Computed values

We ran transition-state theory on ωB97M-V//PBE0-D3(BJ) with Lindemann falloff on the gas-phase reaction Mo(N(CH3)2)4 → MoH(N(CH3)2)3 + CH3NCH2 (remark: this method missed its lab check on main-group rates; the saddle lies below the separated products; unsure, as CCSD(T) disagrees; a ground state's spin is unsure; the products need a change of spin) and found that its log10 k (s⁻¹) at 300 °C in 100 Pa N2 is 1.2. When the gas-phase protolysis TiI4 + HCl → TiClI3 + HI is calculated with PBE0-D3(BJ)//ωB97X-D3(BJ) (remark: the same calculation in ωB97M-V missed its lab check on transition metals' reaction enthalpies), the enthalpy of reaction at 298 K is -6.7 kJ/mol. We ran PBE0-D3(BJ)//ωB97X-D3(BJ) on the gas-phase dissociative electron attachment e⁻ + RuCpEt → RuEt⁻ + Cp (remark: not checked against measurements) and found that its thermochemical reaction threshold ΔE(0 K) is 3.46 eV. When a Se atom (in C6H17HfN2Se; bonded to H and Hf; accepting an H bond from O) of the adsorbed product of the step O-Hf(NEtMe)3* + H2Se → O-Hf(NEtMe)2(SeH)* + HNEtMe (earlier: Hf(NEtMe)4 binds at O-H and loses NEtMe as HNEtMe) on (101)-oriented α-cristobalite SiO2 with a single-silanol surface concentration of 4.9 × 10¹⁴ cm⁻² (coverage 0.61 per nm²) is calculated with PBEsol ΔSCF on r2SCAN+rVV10 geometries (remark: not checked against measurements; the product may have lower forms), the ΔBE(Se 3d5/2) vs. gas-phase H2Se (reference Se bonded to 2 H) is -2.49 eV. We ran harmonic transition-state theory on r2SCAN+rVV10//rev-vdW-DF2 on the elementary reaction NH3* + F* → NH2* + HF* on ε-TaN(10-11) with N termination (remark: the same calculation in rev-vdW-DF2 missed its lab check on barriers; the saddle has no imaginary mode on a rigid slab; a reactant or product has no intact minimum) and found that its 200 °C forward rate constant per site at unit coverages, log10(k/s⁻¹) is -9.8, its 300 °C forward rate constant per site at unit coverages, log10(k/s⁻¹) is -5.9 and its 400 °C forward rate constant per site at unit coverages, log10(k/s⁻¹) is -3.2. We ran DD-PBE0 on HSE06 geometries on C in an interstitial position (C_i) in diamond cubic elemental silicon (charge -1, spin 1/2, about Cs symmetry, nucleus: Si with 1 C at 1.80 Å and 3 Si at 2.33 to 2.44 Å, 3.02 Å from the atom with the most spin) and found that its ∫(ρ↑ − ρ↓) dV over the atom's Voronoi cell is 0.016 electrons. We ran r2SCAN meta-GGA on an O atom (bonded to 1 In, 2 Ga and 1 Zn at 1.88 to 2.28 Å) in a-InGaZnO4 model prepared by cooling at 270 K/ps (defect-free, quenched sample 4) (remark: such values missed their lab check; a learned potential made the glass) and found that its C_Q(¹⁷O) is 4.88 MHz and its EFG asymmetry parameter η is 0.28. We ran r2SCAN+rVV10 on the reaction Ga(CH3)2* → GaCH3* + CH3* (decomposition of an adsorbed fragment; the group's CH3 moves to a surface Ga atom that is bonded to its site, and its Ga atom bonds to a surface As atom that is two bonds from its site) at two bonded surface atoms (Ga-CH3 and As-Ga(CH3)2) on otherwise clean GaAs(110) (1.35 nm² cell) and found that its C-Ga bond length of the newly formed bond in the product is 1.97 Å and its Ga-As bond length of the newly formed bond in the product is 2.50 Å. When a threefold-coordinated Si with two C and one N neighbours and an unpaired dangling bond, near the nitrided SiO2/4H-SiC(11-20) interface (d = 0.7 Å into 4H-SiC from interface 2) is calculated with r2SCAN meta-GGA (remark: one site in one model; shallow levels aren't counted), the thermodynamically stable charge state with E_F at the 4H-SiC valence band maximum is 1 e and the q(E_F = E_C), 4H-SiC is -1 e. We ran LDA on r2SCAN geometries on slip by 1/2[110] on (001) in HfC (space group Fm-3m) (remark: not checked against measurements) and found that its unstable stacking energy, atoms relaxed only perpendicular to the fault plane is 3353 mJ/m². When the gas-phase dissociative ionization e⁻ + Hf(NEt2)4 → Hf(NEt2)3⁺ (rearranged) + NEt2 + 2 e⁻ is calculated with r2SCAN-D4//ωB97X-D3(BJ) (remark: not checked against measurements), the thermochemical reaction threshold ΔE(0 K) is 8.40 eV. When Sn-substituted perovskite SrTiO3 (6 Sn on Ti sites per 8 formula units) (one quasi-random cell, stress-free, space group P21) is calculated with GGA-PBEsol (remark: not checked against measurements), the softest optical mode frequency at Γ (40 atoms per cell, LO-TO splitting not included) is 71 cm-1 and the highest optic-mode wavenumber at the Brillouin-zone centre (cell of 40 atoms, LO–TO splitting omitted) is 756 cm-1. We ran a collision-limit estimate on r2SCAN-D4//PBE0-D3(BJ) with Lindemann falloff on the gas-phase reaction Al(C2H5)2(CH3) → Al(C2H5)(CH3) + C2H5 (remark: not checked against measurements) and found that its log k upper limit (base 10, k in s⁻¹) at 300 °C and 100 Pa N2 is -6.9. When H in an interstitial position neighboring a N vacancy defect (H_i–Vac_N) in disilicon dinitride oxide (space group Cmc21) (charge -2, C1 symmetry) is calculated with RPBE at r2SCAN's lattice, the H-Si bond distance at the defect site is 1.570 Å. When the reaction Cl* + H* → HCl(g) (recombinative desorption) at the two atoms of one dimer (Si-Cl and Si-H) on otherwise clean pseudomorphic Si0.25Ge0.75(001)-2×1 on Si (−3.0% in-plane strain) (2.36 nm² cell) is calculated with transition-state theory on RPBE//r2SCAN+rVV10 (remark: r2SCAN+rVV10 missed its lab check on barriers; one random arrangement of the alloy; the products lie above the transition state; the saddle may be that of another motion), the lg(k/s⁻¹) at 300 °C is -4.9, the lg(k/s⁻¹) at 400 °C is -2.0 and the lg(k/s⁻¹) at 500 °C is 0.2. We ran r2SCAN+rVV10 on rutile TiO2 ((111) film at -0.5% biaxial strain, space group C2/m) (remark: not checked against measurements) and found that its O contribution to the valence band maximum is 0.97 and its titanium character of the conduction-band-edge states is 0.97. When the reaction Si-C + H2 → Si-H + H-C of one molecule with one Si-C bond in hydrogenated amorphous SiC with 42 atomic percent hydrogen (simulated as Si40C44H60) (mean over 3 typical bonds) is calculated with rev-vdW-DF2 on r2SCAN+rVV10 geometries (remark: barely checked against measurements; the glass is a bond-switching model; probably about 0.2 eV too low, to judge by coupled cluster on molecules), the energy of the transition state with respect to the separated reactants (free molecule and glass) is 2.76 eV and the activation energy relative to the molecule's lowest-energy state next to the bond is 2.73 eV. We ran r2SCAN+rVV10 on a fully strained (unrelaxed in-plane) epitaxial Cu layer on Pt(111) (2 monolayers) (remark: the slab's magnetism may be an artefact) and found that its workfunction is 4.43 eV, its minimum first-layer–substrate Pt distance is 2.61 Å, its Bader partial charge per atom in the first layer is 0.21 e, its magnitude of the Hirshfeld spin population N↑ − N↓ per atom in the top layer is 0.00 Bohr magnetons and its top-layer d-band centroid relative to the Fermi energy is -2.32 eV. We ran ωB97X-D3(BJ) on gaseous Mo(cod)⁺ (quartet, cation of: (1,5-cyclooctadiene)molybdenum) (remark: a ground state's spin is unsure) and found that its shortest centre–ligand Mo–C bond distance is 2.090 Å and its max. central atom-ligand distance d(Mo-C) is 2.369 Å. When slip by 1/2[1-10] on the (111) plane in titanium mononitride (space group Fm-3m) is calculated with LDA on r2SCAN geometries (remark: not checked against measurements), the unstable stacking fault energy γ_usf with in-plane relaxation also allowed is 1766 mJ/m². We ran transition-state theory on rev-vdW-DF2//r2SCAN+rVV10 on the reaction [C6H5S]* + HfCl4 → Cl* + [C6H5S]HfCl3 at a full inhibitor layer of benzenethiol (bound by PhSH + OH* → C6H5S* + H2O; 4.2 per nm²), less one molecule per cell, on amorphous HfO2 with 6.7×10¹⁴ OH/cm² (1.19 nm² cell, gas at 10 Pa) (remark: not checked against measurements; from a constrained structure, not a true saddle; one patch of a glass that a learned potential made; the products lie above the transition state; with estimated vibrations) and found that its k_B T² d ln k/dT for the reaction from the adsorbed state at 250 °C is 0.44 eV, its base-10 logarithm of the unimolecular rate constant from the adsorbed state in s⁻¹ at 250 °C is 8.9 and its log10 of the reaction probability per impingement at T = 250 °C is -1.3. We ran r2SCAN meta-GGA on an O atom (bonded to 2 In and 2 Zn; 2.95 Å from the defect) at an O vacancy holding one H (charge +1; as H on metal; the missing O was bonded to 3 In and 1 Zn; nearest metals Zn at 2.1 Å, In at 2.1 Å, In at 2.6 Å, In at 3.1 Å and In at 3.2 Å) in non-crystalline In-Zn oxide of metal composition In:Zn = 1:2 (remark: not checked against measurements; a learned potential made the glass; without the cell's charged background, about 0.2 eV higher per unit of positive charge; with the core hole its sign may differ) and found that its initial-state oxygen 1s core-electron binding energy minus its mean value in the film without defects is 0.20 eV and its O 1s BE shift (initial state only, same atom, defective minus pristine) is 0.12 eV. We ran HSE06 hybrid DFT on substitutional Ti_Al in the a-Al2O3-based stack between TiN(001) electrodes, O excess 5.2 nm⁻² (2.2 Å from the electrode's outer plane at interface 1, at a site bonded to 1 N + 5 O, 8.6×10¹³ per cm²) (remark: one site in one model; only its sign was checked against measurements) and found that its change in n-type Schottky barrier height, ΔSBH_n (positive with rising EWF) is -0.22 eV. We ran LAK on r2SCAN geometries on SnO2 (P42/mnm) with Pb on 6.25% of the Sn sites (1.7×10²¹ cm⁻³) (periodic array of neutral dopants, at the undoped r2SCAN lattice, no spin-orbit coupling) (remark: not checked against measurements) and found that its number of free charge carriers in the host bands per impurity atom is 0.00.